DFT results

VCoNiSi3(11-20) surface (No. 160), 5.7 Å film by PBE (remark: doubtful) → E_vac − EF 4.56 eV
half-Heusler NbFeSb(110) surface, 16.8 Å film by PBEsol+U (remark: doubtful: it includes the strain energy of another functional's geometry) → γ_surf 2.20 J/m2
Cd2Zn4S5Se (No. 156) by PBEsol → lattice parameter along the a axis 3.899 angstrom, lattice parameter c 19.48 angstrom
CuPt-ordered In2AsSb (R3m), (11-20) surface, 4.5 Å film by r2SCAN → valence band maximum below the vacuum level 5.19 eV
ordered Ge0.5Si0.5O2 (No. 20), nitrogen on the oxygen site (site 1 of 2), 6.25% N by PBE (remark: doubtful) → computed E_gap (HOMO-LUMO) 1.048 eV
SiC (No. 36), indium on the silicon site (site 2 of 2), under +2% of biaxial strain in the (11-20) plane, 25% In by HSE06 (remark: doubtful) → computed largest Eg near the Fermi energy 0.588 eV, total spin magnetic moment of the cell 0.360 μB, largest on-site spin moment 0.162 μB; vs measured: undoped SiC (3C): band gap = 2.3 eV (indirect; same value listed for 0 K and room temperature)
MgZn2Te3 (No. 156), neutral tellurium vacancy (next to 1 Mg and 3 Zn), 24-atom cell, from the pure elements by PBEsol → formation energy 3.17 eV
WAlN2 (No. 156) by PBE → formation energy per atom -0.56 eV atom⁻¹
NaYO2(11-20) surface (No. 166), 5.1 Å film by LDA (remark: doubtful: it includes the strain energy of another functional's geometry) → γ_surf 1.76 J/m2
LiAg2Ga (No. 225) by PBEsol → D(E) averaged from about 0.2 eV below to about 0.2 eV above EF 0.267 states/eV per atom, Fermi-surface average of vF 12.35 10⁵ m/s
GaAl3As3Sb (Cm), (010) surface, 10.2 Å film by PBE+D3(BJ) → computed E_gap 0.64 eV
Zr2Fe (I4/mcm), (101) surface, 6.3 Å film by WC → D(E) averaged from about 0.2 eV below to about 0.2 eV above EF 1.361 states/eV per atom
Hf3ZrN4 (Pm-3m) by r2SCAN → formation energy per atom -1.90 eV atom⁻¹
AgAu (R-3m), In substituting for Ag, 1 in 16 by optB88-vdW → D(E) averaged from about 0.4 eV below to about 0.4 eV above EF 0.270 states/eV per atom
wurtzite SnC (P63mc), Sb substituting for Sn, 1 in 18 by r2SCAN (remark: doubtful: it includes the strain energy of another functional's geometry) → substitutional energy 1.97 eV
rock-salt MnO(110) surface, 4.7 Å film by PBE (remark: not the ground state) → mean distance to the closest neighbouring atom 2.124 angstrom, geometric slab thickness excluding atomic radii 3.029 angstrom, minimum nearest-neighbour distance 2.064 angstrom
BiSbS2I2 (No. 31), sheet, 1 layer by PBE+D3(BJ) → computed E_gap 1.63 eV
HfPtSe2Te2 (No. 156), neutral tellurium self-interstitial, 24-atom cell, from the pure elements by r²SCAN+D3(BJ) → formation energy 2.80 eV
MnAs (Pnma), (001) surface, 6.0 Å film by PBEsol → magnetic moment 1.17 Bohr magnetons per atom
La2GeBr2 (No. 166), sheet, 1 layer by r²SCAN+rVV10 → computed minimum direct band gap 0.690 eV
ThFePb (No. 189) by PBEsol → D(E) averaged from about 0.4 eV below to about 0.4 eV above EF 1.159 states/eV per atom, spin polarization near the Fermi level -42.28 %, largest on-site spin moment 1.083 μB
CaZrO3 (No. 156) by PBE → effective mass of electrons 1.25 m_e
ordered As2Se0.5S2.5 (No. 8) by PBE+D3(BJ) (remark: doubtful) → hole effective mass (harmonic mean over directions) 0.399 m_e
ScGaTa2O8 (Cm) by PBE (remark: doubtful) → hole effective mass (harmonic mean over directions) 1.622 m_e